Within r2SCAN+D3(BJ), substitutional indium on the tin site (next to 6 S) in ordered SnS1.2Se0.8 in Cm (sublattice concentration 1/10) is found to have an energy of substitution of 0.5 eV.